| crystal | case | method | remark | result |
|---|---|---|---|---|
| aqueous cleavage of the Si-C bond of Si(OH)3-CH2NH2 (a cluster model of a low-k film, as made or after a plasma) by F⁻ | 3 further explicit waters, etchant at 1 mol/L, associative path | ωB97M-V/SMD//B3LYP-D4 | this method missed its lab check | gas-phase electronic contribution to ΔG‡ at 25 °C 7.9 kJ mol⁻¹; continuum solvation correction ΔΔG_solv to the free-energy barrier at 25 °C 34.4 kJ mol⁻¹; ΔZPVE term in ΔG‡ (25 °C) 14.0 kJ mol⁻¹; thermal enthalpy correction to ΔG‡ (excluding ZPE) at 25 °C -3.6 kJ mol⁻¹; entropic contribution (−TΔS‡) to the Gibbs free energy of activation at 25 °C 59.4 kJ mol⁻¹ |
| O_i in a-In-Ga-O (In:Ga = 3:1) | at a site where it rests at charge 0 as a peroxide ion, with O bonded to In at 2.09 Å, In at 2.23 Å, and O bonded to In at 2.20 Å, In at 2.22 Å | HSE06 (relaxed in HSE06) | a learned potential made the glass; not checked against measurements, and a related check on crystals missed; one site in one model | correlation energy U including structural relaxation -0.86 eV |